When AlAs:C (F-43m, N_C = 3.4×10²⁰ cm⁻³, 1.56% of Al sites) (neutral dopants arranged periodically, fixed undoped r2SCAN cell, without spin-orbit interaction) is calculated with TASK on r2SCAN geometries (remark: not checked against measurements), the atom-projected weight of C at the conduction band edge E$_{C}$ is 4.1 % and the E$_{c}$(minority spin) − E$_{c}$(majority spin) is 0.037 eV.